Computed values

## gas-phase reaction Ta(OtBu)5 + H2S → Ta(OtBu)4(SH) + tBuOH
transition-state theory on r²SCAN-D4//PBE0-D3(BJ) results
remark: not checked against measurements; the saddle lies below the separated products; the barrier from the reactants' complex may be much higher
lg(k′/s⁻¹) at 200 °C and 100 Pa coreactant partial pressure, pseudo-first-order: 1.5
lg(k′/s⁻¹) at 300 °C and 100 Pa coreactant partial pressure, pseudo-first-order: 1.5
lg(k′/s⁻¹) at 400 °C and 100 Pa coreactant partial pressure, pseudo-first-order: 1.5

## gaseous PO(OMe), name: methoxooxophosphorus
binary-encounter-Bethe (BEB) theory on Hartree-Fock orbitals with an ωB97M-V threshold results
remark: not checked against measurements
Maxwellian EII rate coefficient at kT_e = 2 eV: 9.1e-17 m³/s
Maxwellian EII rate coefficient at kT_e = 3 eV: 9.3e-16 m³/s
Maxwellian EII rate coefficient at kT_e = 5 eV: 7.4e-15 m³/s
Maxwellian EII rate coefficient at kT_e = 10 eV: 4.6e-14 m³/s

## Sc2Os5B4 [Pbam], r2SCAN structure, axes c < a < b
PBEsol + Boltzmann transport with a constant mean free path results
remark: the same calculation in r2SCAN missed its lab check; so anisotropic that a polycrystal's value can lie far from the mean
ordinary R_H at 295 K (H ∥ a, low-field limit, negative if electron-like): 5.78 ×10⁻¹⁰ m³/C
weak-field ordinary Hall coefficient at 295 K with the magnetic field along the b axis: -26.3 ×10⁻¹⁰ m³/C
low-field ordinary Hall coefficient R_H at 295 K for B ∥ c: -9.02 ×10⁻¹⁰ m³/C
direction-averaged ordinary low-field Hall coefficient R_H at 295 K (negative for electrons): -9.83 ×10⁻¹⁰ m³/C

## amorphous SiO2 surface bearing 4.1 OH groups per nm², reaction O-[C3H9Si]* + AlEt3 → O-AlEt2* + [C3H9Si]Et (AlEt3 = triethylaluminium) at a full inhibitor layer of (dimethylamino)trimethylsilane (bound by SiMe3(NMe2) + H* → SiC3H9* + C2H7N; 2.8 per nm²), 1.45 nm² cell, gas at 10 Pa
transition-state theory on ωB97M-V//r²SCAN+rVV10 results
remark: not checked against measurements; one patch of a glass that a learned potential made; the slab has a lower form; with estimated vibrations
log k (base 10, k in s⁻¹) for the surface reaction from the adsorbed state at 250 °C: -7.7

## TiF4/C49-TiSi2(021) (Si-terminated, a < c < b)
r²SCAN+rVV10//rev-vdW-DF2 results
remark: the same calculation in rev-vdW-DF2 missed its lab check on binding energies
ΔG_ads (harmonic approximation, 200 °C, 10 Pa): 0.74 eV
ΔG_ads (harmonic approximation, 300 °C, 10 Pa): 0.95 eV
ΔG_ads (harmonic approximation, 400 °C, 10 Pa): 1.16 eV

## ZnInGaO4 [R3m], Au_In defect, ordered model, charge +2, no free-carrier scattering, 1e20 defects/cm³, averaged over directions
HSE06 (partly with r²SCAN force constants) + T-matrix and Boltzmann transport results
remark: the same calculation in r2SCAN missed its lab check on dopants that give free carriers; the change in the bonds probably reaches beyond the atoms calculated; the real, disordered material conducts heat much less well
κ_L (300 K, defect mass perturbation only): 22.7 W m⁻¹ K⁻¹

## TiRuSi [Ima2], r2SCAN structure, axes c < a < b
LAK results
G/A (ballistic) across (111): 0.230 ×10¹⁵ S/m²

## Ti [P63/mmc], P randomly substituted for Ti, 12.0 per 100 lattice sites
r²SCAN on PBEsol geometries results
remark: the lattice partly rebuilt itself on relaxing; a cell changed shape, which a film might not allow
density of states at the Fermi level: 1.1 states/(eV atom)

## H2O on Co(0001)
detailed balance with unit sticking on r²SCAN+rVV10//rev-vdW-DF2 results
remark: the same calculation in rev-vdW-DF2 missed its lab check on binding energies
log10 of the thermal desorption rate constant k_des in s⁻¹ at 200 °C: 9.6
log10 of the thermal desorption rate constant k_des in s⁻¹ at 300 °C: 10.4
log10 of the thermal desorption rate constant k_des in s⁻¹ at 400 °C: 11.0

## substitutional B (Si site) at the (110) twin boundary of NiSi in the MnP structure, 1.47 solute atoms per nm²
RPBE results
remark: not checked against measurements
lowest segregation energy relative to the same kind of site in bulk NiSi (negative if bound): -0.33 eV

## overlayer of NH on Al-terminated NiAl(100), 1.0 nm² cell
rev-vdW-DF2 results
remark: not checked against measurements; the surface itself rearranges
E_f per adsorbate at 6.0 nm⁻² (average, referenced to NH3(g) and H2(g)): -1.32 eV
E_f per adsorbate at 8.0 nm⁻² (average, referenced to NH3(g) and H2(g)): -1.23 eV
E_f per adsorbate at 12.1 nm⁻² (average, referenced to NH3(g) and H2(g)): -1.13 eV

## elementary step CH3CN* + * → CH3C* + N* on Ir(111)
rev-vdW-DF2 results
carbon-nitrogen distance in the activated complex (bond being broken): 1.71 Å
magnitude of the TS imaginary frequency with the slab atoms held fixed: 488 1/cm
net Bader charge of the adsorbate at the transition state: -0.73 e
ZPE correction to E_a,fwd: -0.07 eV

## an N vacancy near the interface of SiO2 on Si3N4, 3.1 Å into the amorphous Si3N4 from interface 1, at a site bonded to 3 Si
HSE06 results
remark: one site in one model; the glass itself may hold the carrier; not converged with the cell's size; this method missed its lab check
(-3/-4) charge transition level above the VBM of amorphous Si3N4: 4.10 eV
CTL (-3/-4) depth below the a-Si3N4 CBM: 0.35 eV
(-3/-4) charge transition level above the VBM of amorphous SiO2: 6.51 eV
CTL (-3/-4) depth below the a-SiO2 CBM: 0.96 eV

## amorphous In2O3, In atom (bonded to 5 O; 3.44 Å from the defect) at interstitial H (charge +1; as a hydroxyl; nearest metals In at 2.5 Å, In at 2.6 Å, In at 2.9 Å, In at 3.1 Å and In at 3.3 Å)
r²SCAN results
remark: not checked against measurements; a learned potential made the glass; the structure isn't a minimum in HSE06; without the cell's charged background, about 0.2 eV higher per unit of positive charge; with the core hole its sign may differ
In 1s XPS binding energy shift (initial-state approximation) referenced to the mean of all In sites in the defect-free film: 0.39 eV
initial-state In 1s core-level binding energy shift relative to the same atom in the defect-free structure: 0.01 eV

## amorphous In-Ga-Zn oxide (In:Ga:Zn = 1:1:2), O atom (bonded to 3 In and 1 Zn; 2.73 Å from the defect) at interstitial H (charge -1; as H on metal; nearest metals Zn at 1.7 Å, In at 1.9 Å, Zn at 2.7 Å, Ga at 2.9 Å and Zn at 3.4 Å)
r²SCAN results
remark: not checked against measurements; a learned potential made the glass; usually not the lowest form at this charge; includes a lasting rearrangement of the glass; without the cell's charged background, about 0.2 eV higher per unit of positive charge; with the core hole its sign may differ
O 1s XPS binding energy shift (initial-state approximation) referenced to the mean of all O sites in the defect-free film: -0.49 eV
initial-state O 1s core-level binding energy shift relative to the same atom in the defect-free structure: -0.28 eV

## m-HfO2, V_O-H_i pair, charge -2, spin 1/2, on the O site with 4 Hf at a mean 2.20 Å, about C1 symmetry, nucleus: O with 4 Hf at 2.06 to 2.31 Å and 1 H at 2.21 Å, 4.02 Å from the atom with the most spin
HSE06 results
isotropic hyperfine interaction with the oxygen-17 nucleus: -7.43 MHz
electron–nuclear dipolar coupling constant T for ¹⁷O (A∥ = A_iso + 2T): -2.83 MHz
eQV_zz/h at the ¹⁷O nucleus: -0.81 MHz
EFG asymmetry parameter η: 0.79
local spin population from Voronoi analysis: 0.041 electrons
s contribution to the site's PAW-sphere spin magnetisation: 0.001 electrons

## the reaction Hf(NH3)I3* → Hf(NH2)(HI)I2* on Hf/N-terminated HfN(100)
rev-vdW-DF2 results
nitrogen-hydrogen distance in the activated complex (bond being broken): 2.13 Å
iodine-hydrogen distance in the activated complex (bond being formed): 1.65 Å
magnitude of the TS imaginary frequency with the slab atoms held fixed: 349 1/cm
net Bader charge of the adsorbate at the transition state: -0.52 e
ZPE correction to E_a,fwd: -0.19 eV

## hydrogen interstitial (H_i) in a-In-Ga-Zn-O with In:Ga:Zn = 4:2:3, mean over sites
HSE06 (relaxed in HSE06) + transition-state theory with r²SCAN prefactors results
remark: a learned potential made the glass; not checked against measurements
lg(k/s⁻¹) of the lowest-barrier H⁺ hop to a different O at 100 °C, charge state +1: 5.1
lg(k/s⁻¹) of the lowest-barrier H⁺ hop to a different O at 250 °C, charge state +1: 7.3
lg(k/s⁻¹) of the lowest-barrier H⁺ hop to a different O at 400 °C, charge state +1: 8.6

## V2N [P-31m], neutral Vac_V defect, removed V referred to the pure element
PBEsol on rescaled r²SCAN geometries results
remark: not checked against measurements
defect formation energy: 2.99 eV

## amorphous In-Ga-Zn oxide (In:Ga:Zn = 2:1:1), Ga atom (neighbours O at 1.80, 1.90 and 1.98 Å; nearest metal In at 2.99 Å; 1.69 Å from the defect) with the most spin in its sphere at an O vacancy holding one H (charge 0; as H on metal; the missing O was bonded to 3 In and 1 Zn; nearest metals Ga at 1.7 Å, In at 1.8 Å, In at 2.3 Å, Zn at 2.9 Å and In at 3.6 Å)
LAK on r²SCAN geometries results
remark: a learned potential made the glass; this form is never the stable one in HSE06
atomic s spin population ρ_s in the PAW sphere: 0.126 electrons
p-projected spin density integrated over the atomic PAW sphere: 0.108 electrons
d-projected spin population within the atomic PAW sphere: 0.001 electrons

## otherwise H-covered 3C-SiC(001)-2×1, band of the Si-H stretch of SiH bonded to two C and Si (one mode per cell) at the reacting site before the step C2H2(g) → C2H2* (at the two atoms of one dimer (bare Si and bare Si)), 1.5 nm² cell
PBEsol results
average length of the stretching bonds: 1.498 Å

## Si(111), with one H on each top Si atom, etch step (*Si)2SiF2 + HF(g) + NH3(g) → (*Si)SiF3 + *SiH + NH3(g) (HF breaking the Si-Si back bond, with NH3 as the proton's relay; once the site has reacted with 1 HF), 1.15 nm² cell
HSE06-D3(BJ)//r²SCAN+rVV10 results
remark: r2SCAN+rVV10 missed its lab check on barriers
activation barrier from an intermediate: 0.82 eV
transition state energy with respect to the separated reactants: -0.10 eV
reverse barrier from the adsorbed products: 1.13 eV
overall energy barrier, desorption included (largest energy rise from any state to any later state): 0.83 eV

## transition state for diffusion of P into the Al-terminated γ-TiAl(110) surface, indices of the four-atom cell, 1.5 P atoms/nm², between its most stable site up to 2.15 Å deep and that 2.15 to 5 Å deep
rev-vdW-DF2 results
remark: a whole plane shifted sideways, so it may depend on the slab's size
largest host-lattice atomic displacement u_max: 0.85 Å
lattice distortion energy of the host: 3.29 eV

## amorphous mixed oxide of indium, gallium and zinc in the atomic proportions 1:2:1, In atom (bonded to 5 O at 2.05 to 2.29 Å), defect-free, quenched sample 4
r²SCAN with semicore states results
remark: such values missed their lab check, which had only other elements; a learned potential made the glass
nuclear quadrupole interaction constant C_Q(¹¹⁵In): 136 MHz

## Sb on Sn's site beside a vacancy of S in free-standing monolayer 1T-SnS2
HSE06 results
remark: such sites, shapes and spins missed their lab check
net spin polarization N_↑ − N_↓ in the 0 charge state: 1 μ_B
nearest-neighbor distance of the Sb atom (to S) in the 0 charge state: 2.50 Å
Sb Bader charge, charge state 0: 1.27 e
net spin polarization N_↑ − N_↓ in the -1 charge state: 0.0 μ_B
nearest-neighbor distance of the Sb atom (to S) in the -1 charge state: 2.52 Å
Sb Bader charge, charge state -1: 1.27 e

## C [Fd-3m], in tension along [211], other stresses relaxed
r²SCAN results
deformation energy ΔE at 15% strain in tension: 326.2 meV per atom

## CuAl2 [I4/mcm], Ti_Al + F_i defect complex, θ phase structure, 96-site supercell, 3.93 Å apart, sharing 1 host neighbour, F beside 2 Al
RPBE on rescaled r²SCAN geometries results
remark: not checked against measurements; the interaction reaches far, so further shells and periodic images may matter
binding energy (positive for attraction): 0.155 eV

## gaseous WO2Me⁺, cation of: methyldioxotungsten
ωB97M-V//ωB97X-D3(BJ) results
ground state multiplicity M: 1

## ligand substitution in aqueous medium according to [Co(HO2)(H2O)5]⁺ + HO2⁻ → [Co(HO2)2(H2O)3] + 2 H2O, ligand, in any protonation state: peroxide
PBE0-D3(BJ)/SMD//B3LYP-D4 with no outer waters results
remark: the same calculation in ωB97M-V/SMD missed its lab check; the method's mean absolute error on like measurements is 8.8 log units
log10 of the complex formation constant at 25 °C: 11.5

## β-Si3N4, C_N-C_Si pair, charge +2, spin 1/2, on the N site with 3 Si at a mean 1.73 Å, about Cs symmetry, nucleus: N with 1 C at 1.44 Å and 2 Si at 1.74 Å, 1.44 Å from the atom with the most spin
HSE06 results
a_iso(¹⁴N): -6.23 MHz
¹⁴N anisotropic hyperfine constant b (A∥ = a + 2b): 2.18 MHz
¹⁴N nuclear quadrupole coupling constant: -3.96 MHz
EFG asymmetry parameter η: 0.71
local spin population from Voronoi analysis: 0.036 electrons
s contribution to the site's PAW-sphere spin magnetisation: -0.002 electrons

## gas-phase dissociative ionization e⁻ + Mo(NMe2) → Mo + NMe2⁺ + 2 e⁻
CCSD(T)//ωB97X-D3(BJ) results
remark: not checked against measurements; a ground state's spin is unsure; the ion is taken intact, though it has a lower isomer
thermodynamic threshold (T = 0 K): 11.18 eV

## gaseous Ir(EtCp)(C2H4)2, name: (ethylcyclopentadienyl)bis(ethylene)iridium
binary-encounter-Bethe (BEB) theory on Hartree-Fock orbitals with an ωB97M-V threshold results
remark: not checked against measurements; Hartree-Fock's electronic state may differ from DFT's
total electron-impact ionization cross section Q_ion(50 eV): 30.7 Å²
total electron-impact ionization cross section Q_ion(70 eV): 32.4 Å²
total electron-impact ionization cross section Q_ion(100 eV): 31.5 Å²
total electron-impact ionization cross section Q_ion(200 eV): 25.0 Å²
total electron-impact ionization cross section Q_ion(500 eV): 14.7 Å²
total electron-impact ionization cross section Q_ion(1000 eV): 8.90 Å²